Calculations on an ordered monolayer of the carboxylic acid C13H10O2 (R-COOH → RCOO* + ½ H2, R = biphenyl-4-yl) on (0001) face of bare cobalt (molecular coverage 4.76 nm⁻², 2 per periodic cell) with r²SCAN+rVV10 on rev-vdW-DF2 geometries (remark: not checked against measurements; uncertain by about 0.2 μB) yield a m_spin(coated FM slab) − m_spin(uncoated FM slab) of 0.2 μB per molecule.